At the HSE06 level, monoclinic SnCaSrGeSe4 [P2/m] shows a length of lattice vector a of 7.348 Å, a unit cell dimension b of 4.243 Å, a unit-cell edge length c of 7.385 Å, a ρ_calc of 4.853 g/cm^3 and a mean nearest-neighbour (NN) spacing of 2.984 Å. According to r2SCAN, orthorhombic V2WTaSe8 [Imm2] (treated as non-magnetic) (remark: doubtful: it includes the strain energy of another functional's geometry) has a relative energy vs. FM start of 211.3 meV per V atom.